First-principles data

formula	space group	theory	volume [A^3/atom]
tetragonal intermetallic InAlBi2	#115	r²SCAN+rVV10	34.7
monoclinic Cl2 Cs2 I4 Pt1	#12	r²SCAN	39.9
cubic intermetallic Cu3In	#221	r²SCAN	13.8
orthorhombic BaZn4O5 (barium zinc oxide)	#38	r²SCAN	13.1
monoclinic ZrNbMoS5 (zirconium niobium molybdenum sulfide)	#15	r²SCAN+rVV10	19.2
monoclinic B2 Be2 O5	#5	r²SCAN	6.9
monoclinic BaIn2ZrSe6 (barium indium zirconium selenide)	#12	r²SCAN	31.4
orthorhombic Tl2WSe4 (thallium tungsten selenide)	#62	r²SCAN	32.2